1. lanthanum platinum germanide LaPtGe (space group I41md), (1 1 0) facet, 7.6 Å thick film: r2SCAN (remark: doubtful: it includes the strain energy of another functional's geometry) E_surf 1.10 J/m2
2. NiAs2O6 (space group P-31m), (11-20) surface, 4.9 Å film: PBE E_surf 0.94 J/m2
3. Ga2S3 (space group R-3), (11-20) surface, 12.4 Å film: RPBE+D3 (remark: doubtful: it includes the strain energy of another functional's geometry) E_surf 0.06 J/m2
4. calcium nitride Ca2N (space group R-3m), (11-20) facet, 5.3 Å thick film: LDA (remark: doubtful: it includes the strain energy of another functional's geometry) E_surf 1.00 J/m2
5. HfTi2N3 (space group I4/mmm), (110) surface, 8.7 Å film: vdW-DF-cx (remark: doubtful: it includes the strain energy of another functional's geometry) E_surf 1.85 J/m2
6. Ni-Cu-Al compound Ni2CuAl (space group Pmm2), (1 1 0) facet, 8.3 Å thick film: r2SCAN (remark: doubtful: it includes the strain energy of another functional's geometry) E_surf 1.60 J/m2
7. Si6C3SnGe2 (space group Cm), (010) surface, 16.2 Å film: PBE E_surf 1.16 J/m2
8. gadolinium ruthenium palladium silicide GdRuPdSi2 (space group I-4m2), (1 0 0) facet, 4.1 Å thick film: PBE E_surf 1.69 J/m2